Relaxed structures from a DFT study of the aqueous cleavage of the Si-O bond of Si(OSiH3)F2-OSiH3 (a cluster model of SiO2) by H3PO4 with H3O⁺; 3 further explicit waters, its parts already together

They can include metastable forms and fragments. Learned potentials proposed many of the starting structures.

An intermediate (2 F, 18 H, 10 O, 1 P and 3 Si atoms, charge +1, singlet), relaxed in B3LYP-D4 in a continuum of water:
34
pbc="F F F"
F -0.246 0.993 -2.763
Si -0.125 -0.231 -1.689
F -0.046 -1.331 -2.989
O 1.358 -0.712 -1.122
Si 2.422 -1.861 -1.704
O -1.508 -0.943 -1.1
Si -2.474 -2.136 -1.765
O -1.885 2.8 -1.015
P -0.85 2.286 0.046
O 0.157 3.414 0.291
O -1.694 2.05 1.327
O -0.176 0.993 -0.367
O -1.983 -0.52 1.57
O 0.21 -0.835 2.855
O 2.049 0.096 1.412
O 2.199 2.827 1.56
H 2.889 -1.502 -3.061
H 1.797 -3.202 -1.705
H 3.563 -1.844 -0.76
H -2.972 -1.719 -3.094
H -1.741 -3.418 -1.86
H -3.607 -2.28 -0.824
H -1.523 3.077 -1.877
H 1.041 3.181 0.856
H -1.924 1.079 1.505
H -2.789 -0.952 1.897
H -1.876 -0.766 0.617
H 0.383 -1.777 3.034
H 0.987 -0.463 2.253
H -0.681 -0.764 2.348
H 1.817 -0.127 0.474
H 2.894 -0.347 1.595
H 2.127 3.098 2.49
H 2.207 1.836 1.567
